{"formula": "hexagonal Hf3GeC2", "sg": "No. 194", "xc": "r2SCAN", "density ρ [g cm⁻³]": 11.92, "avg. NN distance r_NN [angstrom]": 2.359, "lattice parameter a [angstrom]": 3.300, "c lattice constant [angstrom]": 18.68, "Ge-site bond length averaged over the 12 nearest neighbours [angstrom]": 3.075}
{"formula": "tetragonal Ni9AuPb2", "sg": "No. 123", "xc": "r2SCAN", "density ρ [g cm⁻³]": 12.10, "avg. NN distance r_NN [angstrom]": 2.615, "lattice parameter a [angstrom]": 3.739, "c lattice constant [angstrom]": 11.19, "Pb-site bond length averaged over the 12 nearest neighbours [angstrom]": 2.660}
{"formula": "orthorhombic VMoB3", "sg": "No. 38", "case": "39% unlike-species pairs, Amm2 ordering", "xc": "r2SCAN", "density ρ [g cm⁻³]": 6.765, "avg. NN distance r_NN [angstrom]": 1.970, "lattice parameter a [angstrom]": 6.057, "lattice parameter b [angstrom]": 3.110, "c lattice constant [angstrom]": 18.70}
{"formula": "cubic Mn2CuPb", "sg": "No. 216", "xc": "PBEsol", "density ρ [g cm⁻³]": 10.35, "avg. NN distance r_NN [angstrom]": 2.707, "lattice parameter a [angstrom]": 6.251, "Pb-site bond length averaged over the 8 nearest neighbours [angstrom]": 2.707}
{"formula": "monoclinic In3GaAl2PN5", "sg": "No. 8", "xc": "r2SCAN", "density ρ [g cm⁻³]": 5.508, "avg. NN distance r_NN [angstrom]": 2.021, "lattice parameter a [angstrom]": 11.33, "lattice parameter b [angstrom]": 3.394, "c lattice constant [angstrom]": 9.751, "lattice parameter β (conventional cell) [deg]": 113.7}
{"formula": "monoclinic BaCdTiSe4", "sg": "No. 11", "xc": "r2SCAN", "density ρ [g cm⁻³]": 4.950, "avg. NN distance r_NN [angstrom]": 2.550, "lattice parameter a [angstrom]": 6.413, "lattice parameter b [angstrom]": 7.553, "c lattice constant [angstrom]": 8.774, "lattice parameter β (conventional cell) [deg]": 104.4}
{"formula": "BaPb3", "sg": "Pm-3m", "xc": "r2SCAN", "density ρ [g cm⁻³]": 9.474, "avg. NN distance r_NN [angstrom]": 3.610, "lattice parameter a [angstrom]": 5.105, "Ba-site bond length averaged over the 12 nearest neighbours [angstrom]": 3.610, "experiment": "BaPb3 (Mg3In type, R-3m): density = 9.62 g/cm³ (single crystal, X-ray density, single-crystal X-ray diffraction)"}
{"formula": "In4Al2NAs5", "sg": "Pm", "xc": "r2SCAN", "density ρ [g cm⁻³]": 5.184, "avg. NN distance r_NN [angstrom]": 2.400, "lattice parameter a [angstrom]": 7.070, "lattice parameter b [angstrom]": 4.083, "c lattice constant [angstrom]": 10.01, "lattice parameter β (conventional cell) [deg]": 90.36}
{"formula": "monoclinic Sc6Ni3Zn3BC2", "sg": "No. 12", "xc": "r2SCAN", "density ρ [g cm⁻³]": 4.833, "avg. NN distance r_NN [angstrom]": 2.222, "lattice parameter a [angstrom]": 9.851, "lattice parameter b [angstrom]": 6.445, "c lattice constant [angstrom]": 7.480, "lattice parameter β (conventional cell) [deg]": 101.7}
{"formula": "Zr4N3", "sg": "Cmmm", "xc": "r2SCAN", "density ρ [g cm⁻³]": 6.970, "avg. NN distance r_NN [angstrom]": 2.265, "lattice parameter a [angstrom]": 6.481, "lattice parameter b [angstrom]": 9.170, "c lattice constant [angstrom]": 3.263, "d_avg (Zr site to first-shell neighbours) [angstrom]": 2.283}
{"formula": "orthorhombic MnFeCo2Pt4", "sg": "No. 25", "xc": "PBEsol", "density ρ [g cm⁻³]": 15.77, "avg. NN distance r_NN [angstrom]": 2.582, "lattice parameter a [angstrom]": 3.768, "lattice parameter b [angstrom]": 3.785, "c lattice constant [angstrom]": 7.448, "Pt-site bond length averaged over the 12 nearest neighbours [angstrom]": 2.679}
{"formula": "CuP2MoSe6", "sg": "C2/m", "xc": "r²SCAN+rVV10", "density ρ [g cm⁻³]": 5.331, "avg. NN distance r_NN [angstrom]": 2.264, "lattice parameter a [angstrom]": 5.938, "lattice parameter b [angstrom]": 11.26, "c lattice constant [angstrom]": 13.20, "lattice parameter β (conventional cell) [deg]": 101.0}
{"formula": "NiPtSi4", "sg": "P21212", "xc": "r2SCAN", "density ρ [g cm⁻³]": 6.830, "avg. NN distance r_NN [angstrom]": 2.353, "lattice parameter a [angstrom]": 5.573, "lattice parameter b [angstrom]": 5.817, "c lattice constant [angstrom]": 5.492, "Si-site bond length averaged over the 5 nearest neighbours [angstrom]": 2.429}
{"formula": "cubic Sn3NbN", "sg": "No. 221", "xc": "r2SCAN", "density ρ [g cm⁻³]": 7.978, "avg. NN distance r_NN [angstrom]": 2.482, "lattice parameter a [angstrom]": 4.585, "Sn-site bond length averaged over the 2 nearest neighbours [angstrom]": 2.292}
{"formula": "monoclinic PdNb2O6", "sg": "No. 12", "xc": "HSE06", "density ρ [g cm⁻³]": 5.677, "avg. NN distance r_NN [angstrom]": 1.861, "lattice parameter a [angstrom]": 9.869, "lattice parameter b [angstrom]": 3.821, "c lattice constant [angstrom]": 6.534, "lattice parameter β (conventional cell) [deg]": 112.9}
{"formula": "orthorhombic Cu2CdGeS4", "sg": "No. 39", "xc": "HSE06", "density ρ [g cm⁻³]": 4.524, "avg. NN distance r_NN [angstrom]": 2.291, "lattice parameter a [angstrom]": 7.716, "lattice parameter b [angstrom]": 7.696, "c lattice constant [angstrom]": 10.89, "experiment": "Cu2CdGeS4 (orthorhombic, Pmn21): density = 4.6067 g/cm³ (from X-ray cell)"}
{"formula": "orthorhombic MgNi2", "sg": "No. 62", "xc": "r2SCAN", "density ρ [g cm⁻³]": 6.361, "avg. NN distance r_NN [angstrom]": 2.478, "lattice parameter a [angstrom]": 5.143, "lattice parameter b [angstrom]": 3.742, "c lattice constant [angstrom]": 7.688, "Ni-site bond length averaged over the 12 nearest neighbours [angstrom]": 2.586}
{"formula": "tetragonal VNi2Si2", "sg": "No. 139", "xc": "r2SCAN", "density ρ [g cm⁻³]": 6.086, "avg. NN distance r_NN [angstrom]": 2.332, "lattice parameter a [angstrom]": 3.466, "c lattice constant [angstrom]": 10.20, "V-site bond length averaged over the 16 nearest neighbours [angstrom]": 2.891}
{"formula": "Ti3Nb3Pt2", "sg": "Pmm2", "xc": "r2SCAN", "density ρ [g cm⁻³]": 10.17, "avg. NN distance r_NN [angstrom]": 2.616, "lattice parameter a [angstrom]": 5.103, "lattice parameter b [angstrom]": 5.112, "c lattice constant [angstrom]": 5.083, "Ti-site bond length averaged over the 14 nearest neighbours [angstrom]": 2.962}
{"formula": "trigonal NbSeS", "sg": "No. 164", "case": "12% unlike-species pairs, P-3m1 ordering", "xc": "r²SCAN+D3(BJ)", "density ρ [g cm⁻³]": 5.515, "avg. NN distance r_NN [angstrom]": 2.535, "lattice parameter a [angstrom]": 3.415, "c lattice constant [angstrom]": 24.32}
{"formula": "Gd6TaO12", "sg": "R-3", "xc": "PBEsol", "density ρ [g cm⁻³]": 8.349, "avg. NN distance r_NN [angstrom]": 2.140, "lattice parameter a [angstrom]": 9.833, "c lattice constant [angstrom]": 9.380, "Gd-site bond length averaged over the 7 nearest neighbours [angstrom]": 2.347}
{"formula": "rhombohedral BaScIn2O6", "sg": "No. 148", "xc": "r2SCAN", "density ρ [g cm⁻³]": 5.448, "avg. NN distance r_NN [angstrom]": 2.171, "lattice parameter a [angstrom]": 5.915, "c lattice constant [angstrom]": 15.33, "In-site bond length averaged over the 3 nearest neighbours [angstrom]": 2.116}
{"formula": "Pb3Ni2S5", "sg": "Cmmm", "xc": "r²SCAN+rVV10", "density ρ [g cm⁻³]": 7.073, "avg. NN distance r_NN [angstrom]": 2.432, "lattice parameter a [angstrom]": 4.582, "lattice parameter b [angstrom]": 23.80, "c lattice constant [angstrom]": 3.872, "d_avg (S site to first-shell neighbours) [angstrom]": 2.259}
{"formula": "monoclinic C2H4As4", "sg": "No. 9", "xc": "rVV10", "density ρ [g cm⁻³]": 3.392, "avg. NN distance r_NN [angstrom]": 1.567, "lattice parameter a [angstrom]": 6.251, "lattice parameter b [angstrom]": 15.11, "c lattice constant [angstrom]": 6.842, "lattice parameter β (conventional cell) [deg]": 96.75}